[r2SCAN-D4//ωB97X-D3(BJ)] gas-phase dissociative electron attachment e⁻ + SiCl(NMe2)3 → Si(NMe2)3 + Cl⁻ (remark: not checked against measurements): thermochemical threshold energy at 0 K = 1.37 eV
[ωB97M-V//ωB97X-D3(BJ)] Cl-atom loss on electron ionization of gaseous BiCl2 (products: BiCl⁺ + Cl + 2 e⁻) (remark: not checked against measurements): thermochemical threshold energy at 0 K = 10.93 eV
[PBE0-D3(BJ)//ωB97X-D3(BJ)] gas-phase dissociative ionization e⁻ + BH2Et → BHEt + H⁺ + 2 e⁻ (remark: not checked against measurements): thermochemical threshold energy at 0 K = 17.89 eV
[B2GP-PLYP-D3(BJ)//ωB97X-D3(BJ)] gas-phase dissociative ionization e⁻ + SnMe3(vinyl) → SnMe2(vinyl)⁺ + CH3 + 2 e⁻ (remark: not checked against measurements): thermochemical threshold energy at 0 K = 9.13 eV
[B2GP-PLYP-D3(BJ)//ωB97X-D3(BJ)] gas-phase dissociative electron attachment e⁻ + SnCl4(NCMe) → SnCl3(NCMe)⁻ (as loosely held pieces) + Cl, NCMe: acetonitrile (remark: not checked against measurements): thermochemical threshold energy at 0 K = -0.87 eV
[r2SCAN-D4//ωB97X-D3(BJ)] gas-phase dissociative ionization e⁻ + GaCl2(dmae) → GaCl(dmae)⁺ + Cl + 2 e⁻, dmae: 2-dimethylaminoethoxo (remark: not checked against measurements): thermochemical threshold energy at 0 K = 10.66 eV
[B2GP-PLYP-D3(BJ)//ωB97X-D3(BJ)] gas-phase dissociative electron attachment e⁻ + PhSH → Ph + SH⁻, parent molecule: benzenethiol (remark: not checked against measurements): thermochemical threshold energy at 0 K = 1.52 eV
[PBE0-D3(BJ)//ωB97X-D3(BJ)] the gas-phase ion-pair formation e⁻ + OCH2CF3 → CF3⁻ + HCHO⁺ + e⁻, parent molecule: 2,2,2-trifluoroethoxyl radical (remark: not checked against measurements): thermochemical threshold energy at 0 K = 10.10 eV
[PBE0-D3(BJ)//ωB97X-D3(BJ)] gas-phase DEA pathway of SnH(OH)3 with SnH(OH)2⁻ as the ionic fragment and OH as the neutral fragment (remark: not checked against measurements): thermochemical threshold energy at 0 K = 1.47 eV
[B2GP-PLYP-D3(BJ)//ωB97X-D3(BJ)] gas-phase ion-pair formation e⁻ + SiF(NMe2)3 → Si(NMe2)3⁺ + F⁻ + e⁻ (remark: not checked against measurements): thermochemical threshold energy at 0 K = 8.41 eV
[B2GP-PLYP-D3(BJ)//ωB97X-D3(BJ)] gas-phase ion-pair formation e⁻ + tBuOH → CH3C(CH2)(CH3)OH⁺ (rearranged) + H⁻ + e⁻, parent molecule: tert-butanol (remark: not checked against measurements): thermochemical threshold energy at 0 K = 9.58 eV
[r2SCAN-D4//ωB97X-D3(BJ)] the gas-phase dissociative electron attachment e⁻ + CoBr3 → CoBr2 + Br⁻ (remark: not checked against measurements): thermochemical threshold energy at 0 K = -1.23 eV
[PBE0-D3(BJ)//ωB97X-D3(BJ)] gas-phase dissociative ionization e⁻ + MoCp2Br2 → MoCp2Br + Br⁺ + 2 e⁻ (remark: not checked against measurements): thermochemical threshold energy at 0 K = 14.13 eV
[ωB97M-V//ωB97X-D3(BJ)] the gas-phase dissociative electron attachment e⁻ + SiMe(OEt)2 → Si(OEt)2⁻ + CH3 (remark: not checked against measurements): thermochemical threshold energy at 0 K = 1.88 eV
[PBE0-D3(BJ)//ωB97X-D3(BJ)] N-atom loss on electron ionization of gaseous NCO (products: CO⁺ + N + 2 e⁻), parent molecule: the neutral radical of the isocyanato ligand (remark: not checked against measurements): thermochemical threshold energy at 0 K = 16.84 eV
[CCSD(T)//ωB97X-D3(BJ)] DEA reaction of an isolated Al(OSiH3) molecule yielding Al⁻ and neutral SiH3O (remark: not checked against measurements): thermochemical threshold energy at 0 K = 5.56 eV